Calculated properties

ωB97X-D3(BJ) gives the bimolecular oxidative-addition reaction between MoBr₄(g) and CH₃OH(g) producing MoH(CH₃O)Br₄(g) a product O-H distance for the bond that was broken of 2.58 Å, a MBO(O···H) for the cleaved bond in the product of 0.00, a product Mo-O bond length (bond formed by the reaction) of 1.77 Å, a BO_Mayer(Mo–O) of the new bond in the product of 1.23, a product Mo-H bond length (bond formed by the reaction) of 1.63 Å and a BO_Mayer(Mo–H) of the new bond in the product of 0.84.